Compound; Symmetry; Case; Method; Remark; Formation energy with Fermi level in mid gap [eV]; Most stable charge with Fermi level in mid gap [e]
luzonite Ga3AlAs4; P-43m; Zn on Ga's site, an ordered alloy, with the pure elements as reservoirs; r²SCAN with HSE06 band edges; not checked against measurements; 0.30; -1